Simulation summary

* Al$_4$Sb$_3$N (P$\bar{4}$3m), using the Ga$_4$Sb$_3$N cell parameters: PET-OMat-S (machine-learned potential) lowest optical phonon at the zone centre (negative if imaginary) 84.66 cm⁻¹
* ordered InP$_{0.5}$As$_{0.5}$ (P$\bar{4}$m2), +2.25% biaxial strain parallel to (001): DFT-PBEsol lowest optical phonon at the zone centre (negative if imaginary) 58.33 cm⁻¹
* hexagonal-diamond Ge (P63/mmc): DFT-r2SCAN lowest optical phonon at the zone centre (negative if imaginary) 56.01 cm⁻¹
* MgMnTe$_2$ (P3m1): DFT-PBEsol (remark: not the ground state) lowest optical phonon at the zone centre (negative if imaginary) 33.98 cm⁻¹